Calculated properties

Within HISS, Hf2Sn (I4/mmm) is found to have a computed bandgap energy of 0.00 eV.

Cu2HgCl2Br2 (C2) was studied in MVS, where its computed bandgap energy equals 0.71 eV.

Within HSE06, TiW (Pmm2) is found to have a computed bandgap energy of 0.00 eV.

ZnSnP2 (P-4m2) (ε_biax = -1% in the (001) plane) was studied in HSEsol, where its computed bandgap energy equals 1.26 eV. In the lab, ZnSnP2 (chalcopyrite, I-42d) shows a band gap of 1.45 eV (300 K, direct, undoped).

Na2LiO9 (Imm2) was studied in HSE06, where its computed bandgap energy equals 0.00 eV.

Within HSE06, SrMg3La2 (P4/mmm) is found to have a computed bandgap energy of 0.00 eV.

Within HSE06, Ga3AlSbAs3 (Pmm2) is found to have a computed bandgap energy of 1.17 eV.

Sn3S4Se2 (C2/m) (ε_[010] = -4.5%, uniaxial) was studied in HSE06+D3(BJ), where its computed bandgap energy equals 1.07 eV.

ordered Mo0.375W0.625 (Pmm2) was studied in HSE06, where its computed bandgap energy equals 0.00 eV.

Within B3PW91, In3AlSb3As (Cm) is found to have a computed bandgap energy of 0.94 eV.

Y2ScSi6 (P6/mmm) was studied in optB88-vdW, where its computed bandgap energy equals 0.00 eV.

Within HSE06, NaLi2AcP2 (P-3m1) (-1.5% biaxial strain in the (0001) plane) is found to have a computed bandgap energy of 1.41 eV.